DFT results

| Compound | Case | Method | Length of the shortest H–Ga bond at the defect center [Å] | Length of the shortest F–Ga bond at the defect center [Å] |
|---|---|---|---|---|
| β-Ga2O3 | hydrogen–fluorine complex (H_i–F_O), charge state 0, 3-fold coordinated O site, C1 symmetry | HSE06 at r²SCAN's lattice | 1.611 | 1.939 |